Calculated properties

compound & space group & case & theory & result \\
\hline
WGe$_{2}$ & I4/mmm, #139 & (101) surface plane, 15.3 Å thick film & TASK & work function 4.8 eV \\
Sc$_{2}$CoAl$_{4}$Ge$_{2}$ & I4/mmm, #139 & - & PET-OMat-S (machine-learned potential) & bulk modulus 91 GPa \\
Ti$_{2}$VSi$_{2}$Ge & Cmmm, #65 & (010) surface plane, 12.8 Å thick film & HSE06 & density of states within about 0.2 eV of the Fermi level 0.382 states/eV per atom \\
LaY$_{3}$Ag$_{4}$O$_{4}$ & I4mm, #107 & - & PBEsol & energy of formation -2.1 eV per atom \\
Sr$_{4}$MoAlO$_{8}$ & Cmmm, #65 & neutral vacancy on the O sublattice (V$_{\mathrm{O}}$) (next to 1 Al), calculated in a cell of 28 atoms & PBEsol & density of states within about 0.4 eV of the Fermi level 0.270 states/eV per atom; spin polarisation near the Fermi level 83.99 %; net spin moment of the cell 4 μB \\
Sc$_{5}$SnBi$_{4}$ & I4/m, #87 & (110) surface plane, 13.2 Å thick film & PET-MAD-S 1.6 (machine-learned potential) & surface energy 0.8 J/m² \\
BaAs$_{2}$Te$_{2}$Se$_{6}$ & P$\bar{1}$, #2 & (110) surface plane, 8.6 Å thick film & r2SCAN & ionization potential 5.0 eV \\
Cd$_{2}$Zn$_{3}$HgS$_{3}$Se$_{3}$ & Cm, #8 & - & PBEsol & energy of formation -0.6 eV per atom \\